According to DFT-r2SCAN, IrMgBa2O6 (Fm-3m, No. 225) has a cell volume per atom of 13.2 Å3/atom.

According to DFT-PBEsol, ScHfB4 (Immm) has a cell volume per atom of 9.8 Å3/atom.

According to DFT-HSE06, InZn2AgS4 (I-4, No. 82) has a cell volume per atom of 22.2 Å3/atom.

According to DFT-r2SCAN, Sr2In (Pnma) has a cell volume per atom of 39.4 Å3/atom.